{"compound": "GeSiAs₂", "space_group": "Cm, no. 8", "method": "DD-RSH-CAM with spin-orbit coupling", "offset of the lowest direct gap above the band gap calculated with DD-RSH-CAM [eV]": 0.26}
{"compound": "bixbyite Al2O3", "space_group": "Ia-3", "method": "DD-RSH-CAM", "offset of the lowest direct gap above the band gap calculated with DD-RSH-CAM [eV]": 0.03}
{"compound": "LiSbO₂", "space_group": "P2₁/c, no. 14", "method": "DD-RSH-CAM with spin-orbit coupling", "offset of the lowest direct gap above the band gap calculated with DD-RSH-CAM [eV]": 0.18}
{"compound": "NH₄In₈(PH₄)I₁₀", "space_group": "P1, no. 1", "method": "DD-RSH-CAM with spin-orbit coupling", "offset of the lowest direct gap above the band gap calculated with DD-RSH-CAM [eV]": 0.10}
{"compound": "double perovskite Sr₂AlTaO₆", "method": "DD-RSH-CAM with spin-orbit coupling", "offset of the lowest direct gap above the band gap calculated with DD-RSH-CAM [eV]": 0.00}
{"compound": "WSi₂N₄", "space_group": "P6₃/mmc, no. 194", "method": "DD-RSH-CAM with spin-orbit coupling", "offset of the lowest direct gap above the band gap calculated with DD-RSH-CAM [eV]": 0.10}
{"compound": "Ge₅Si₃S₁₆", "space_group": "P1, no. 1", "method": "DD-RSH-CAM with spin-orbit coupling", "offset of the lowest direct gap above the band gap calculated with DD-RSH-CAM [eV]": 0.00}
{"compound": "MgHgSi2As4", "space_group": "I-4", "method": "DD-RSH-CAM with spin-orbit coupling", "offset of the lowest direct gap above the band gap calculated with DD-RSH-CAM [eV]": 0.00}
{"compound": "MgGeN₂", "space_group": "I4̄2d, no. 122", "method": "DD-RSH-CAM with spin-orbit coupling", "offset of the lowest direct gap above the band gap calculated with DD-RSH-CAM [eV]": 0.00}
{"compound": "NH₄In₄IBr₄", "space_group": "P2₁/m, no. 11", "method": "DD-RSH-CAM with spin-orbit coupling", "offset of the lowest direct gap above the band gap calculated with DD-RSH-CAM [eV]": 0.26}
{"compound": "Mg₄HfN₄", "space_group": "P1̄, no. 2", "method": "DD-RSH-CAM with spin-orbit coupling", "offset of the lowest direct gap above the band gap calculated with DD-RSH-CAM [eV]": 0.10}
{"compound": "Zn₂BeTe₃", "space_group": "Cmc2₁, no. 36", "method": "DD-RSH-CAM with spin-orbit coupling", "offset of the lowest direct gap above the band gap calculated with DD-RSH-CAM [eV]": 0.01}
{"compound": "AgAlTeSe", "space_group": "I2₁2₁2₁, no. 24", "method": "DD-RSH-CAM with spin-orbit coupling", "offset of the lowest direct gap above the band gap calculated with DD-RSH-CAM [eV]": 0.00}
{"compound": "ScAlN₂", "space_group": "Pna2₁, no. 33", "method": "DD-RSH-CAM", "offset of the lowest direct gap above the band gap calculated with DD-RSH-CAM [eV]": 0.02}
{"compound": "ThOSe", "space_group": "P4/nmm, no. 129", "method": "DD-RSH-CAM with spin-orbit coupling", "offset of the lowest direct gap above the band gap calculated with DD-RSH-CAM [eV]": 0.00}
{"compound": "CsSbAs", "space_group": "C2/m, no. 12", "method": "DD-RSH-CAM with spin-orbit coupling", "offset of the lowest direct gap above the band gap calculated with DD-RSH-CAM [eV]": 0.03}